Simulation summary

According to Meep, on r2SCAN with the gap of HSE06, half-Heusler TiIrSb (F-43m) (gap: HSE06, wavelength: 248, period: 100, width: 30, height: 150) has a wire-grid extinction ratio at 248 nm of 37.6 dB and a wire-grid transmittance at 248 nm of 46 %.
According to Meep, on r2SCAN with the gap of HSE06, monoclinic PbLaBi3Nb2O11Te (P2_1) has a wire-grid extinction ratio at 248 nm of 61.4 dB and a wire-grid transmittance at 248 nm of 41 %.
At the Meep, on r2SCAN level, orthorhombic Pa3C (Immm) shows a wire-grid extinction ratio at 248 nm of 26.4 dB and a wire-grid transmittance at 248 nm of 51 %.
At the Meep, on r2SCAN+rVV10 with the gap of HSE06 level, orthorhombic Rb2Mg3Te4 (Ibam) shows a wire-grid extinction ratio at 248 nm of 44.2 dB and a wire-grid transmittance at 248 nm of 34 %.
At the Meep, on r2SCAN with the gap of HSE06 level, KTaN2 (I-42d) (gap: HSE06, wavelength: 248, period: 100, width: 30, height: 150) shows a wire-grid extinction ratio at 248 nm of 32.3 dB and a wire-grid transmittance at 248 nm of 44 %.
According to Meep, on r2SCAN with the gap of HSE06, SrCa2MgTe4 (R-3m) has a wire-grid extinction ratio at 248 nm of 42.3 dB and a wire-grid transmittance at 248 nm of 41 %.
According to Meep, on r2SCAN, ScHfCN (P4/mmm) has a wire-grid extinction ratio at 248 nm of 35.3 dB and a wire-grid transmittance at 248 nm of 44 %.
According to Meep, on r2SCAN with the gap of HSE06, tetragonal Ba3Bi2O6 (I4/mmm) has a wire-grid extinction ratio at 248 nm of 17.3 dB and a wire-grid transmittance at 248 nm of 55 %.
According to Meep, on r2SCAN with the gap of HSE06, Ba2IrH5 (P4/nmm) has a wire-grid extinction ratio at 248 nm of 16.4 dB and a wire-grid transmittance at 248 nm of 57 %.
According to Meep, on r2SCAN with the gap of HSE06, orthorhombic Au3Si4P4H (Cmc2_1) has a wire-grid extinction ratio at 248 nm of 39.4 dB and a wire-grid transmittance at 248 nm of 42 %.
At the Meep, on PBEsol with the gap of HSE06 level, rhombohedral Mg2HfTiN4 (R-3m) (gap: HSE06, wavelength: 248, period: 100, width: 30, height: 150) shows a wire-grid extinction ratio at 248 nm of 42.1 dB and a wire-grid transmittance at 248 nm of 43 %.
According to Meep, on r2SCAN with the gap of HSE06, SrLa2Se2S2 (I212121) (remark: a lower bound) has a wire-grid extinction ratio at 248 nm of 66.1 dB.
At the Meep, on r2SCAN with the gap of G0W0@r2SCAN level, orthorhombic Cs4MgZn5Te8 (I222) (gap: G0W0, wavelength: 248, period: 100, width: 30, height: 150) shows a wire-grid extinction ratio at 248 nm of 39.6 dB and a wire-grid transmittance at 248 nm of 36 %.
At the Meep, on r2SCAN level, tetragonal Pt2ThSe4 (I4_1/a) (gap: own, wavelength: 248, period: 100, width: 30, height: 150) shows a wire-grid extinction ratio at 248 nm of 41.2 dB and a wire-grid transmittance at 248 nm of 42 %.
According to Meep, on r2SCAN with the gap of HSE06, CuRhO2 (P63/mmc) has a wire-grid extinction ratio at 248 nm of 48.0 dB and a wire-grid transmittance at 248 nm of 39 %.
According to Meep, on r2SCAN+rVV10, orthorhombic La5Zn2O2 (Ima2) has a wire-grid extinction ratio at 248 nm of 14.1 dB and a wire-grid transmittance at 248 nm of 40 %.
At the Meep, on r2SCAN with the gap of HSE06 level, monoclinic MgZr4N6 (C2/m) shows a wire-grid extinction ratio at 248 nm of 43.6 dB and a wire-grid transmittance at 248 nm of 42 %.
At the Meep, on r2SCAN level, Gd2Ir3Zn (R-3m) shows a wire-grid extinction ratio at 248 nm of 25.3 dB and a wire-grid transmittance at 248 nm of 46 %.
At the Meep, on r2SCAN with the gap of HSE06 level, cubic Li16Al4SiTe12 (I23) shows a wire-grid extinction ratio at 248 nm of 44.1 dB and a wire-grid transmittance at 248 nm of 39 %.
At the Meep, on r2SCAN with the gap of HSE06 level, triclinic MgRu2O8 (P1) shows a wire-grid extinction ratio at 248 nm of 12.6 dB and a wire-grid transmittance at 248 nm of 57 %.
According to Meep, on r2SCAN with the gap of HSE06, monoclinic Zr5Ta2Nb5O5N15 (Cm) has a wire-grid extinction ratio at 248 nm of 57.2 dB and a wire-grid transmittance at 248 nm of 40 %.
At the Meep, on r2SCAN with the gap of HSE06 level, orthorhombic Bi6O6TeBr4 (Amm2) shows a wire-grid extinction ratio at 248 nm of 43.1 dB and a wire-grid transmittance at 248 nm of 37 %.
According to Meep, on r2SCAN+D4, trigonal Li2YAg2Te4 (P-3m1) has a wire-grid extinction ratio at 248 nm of 42.3 dB and a wire-grid transmittance at 248 nm of 40 %.
At the Meep, on r2SCAN level, tetragonal LaNi2B2C (I4/mmm) shows a wire-grid extinction ratio at 248 nm of 24.0 dB and a wire-grid transmittance at 248 nm of 45 %.